At the PET-OMAD-S (machine-learned potential) level, a neutral Pd-site vacancy (V_{Pd}) in Ba3PdSn3 in P-1 (28-atom cell, μ_i = μ_i(pure element)) shows a formation energy of 1.6 eV.
At the HSE06 hybrid DFT level, a neutral P-site vacancy (V_{P}) (site 1 of 7) in Ta3W2Mo2P7 in P3m1 (42-atom cell, μ_i = μ_i(pure element)) (remark: doubtful: it includes the strain energy of another functional's geometry) shows a formation energy of 3.8 eV.
According to DFT-LDA, a neutral Ag-site vacancy (V_{Ag}) (site 2 of 2) in Ag2HgGeTe4 in I-4 (32-atom cell, μ_i = μ_i(pure element)) has a formation energy of 0.4 eV.
According to PET-OMat-S+D3(BJ) (machine-learned potential), a neutral Sn-site vacancy (V_{Sn}) in AgCuHgSnTe4 in I-4 (32-atom cell, μ_i = μ_i(pure element)) has a formation energy of 2.0 eV.